Calculated properties

Formula & Symmetry & Theory & Mixing energy relative to CdAl2S4 and CdAl2Se4 in the I41/amd structure [meV per atom] \\
\hline
Al4Cd2Se3S5 & #8 & DFT-LDA & 12.59 \\